Calculations on a Ga atom (with a share of the trapped electrons; neighbours O at 1.89, 1.89 and 1.91 Å; nearest metal In at 2.73 Å; 1.66 Å from the defect) at an O vacancy (charge 0; the missing O was bonded to 2 In and 1 Ga; nearest metals In at 1.5 Å, Ga at 1.7 Å, In at 2.5 Å, Zn at 3.2 Å and In at 3.5 Å) in a-InGaZnO4 at a low density of 5.53 g/cm³ with r2SCAN meta-GGA (remark: such values missed their lab check; a learned potential made the glass) yield a quadrupole interaction constant C_Q of the ⁷¹Ga nucleus of 20.8 MHz and an electric field gradient asymmetry parameter of 0.48.